Computed values

At the r2SCAN level, Sr6Al7O16(110) in I-43d (terminated by half a plane of O, with Sr, AlO, SrO (out of SrO2) and O beneath) shows a work function Φ of 2.66 eV.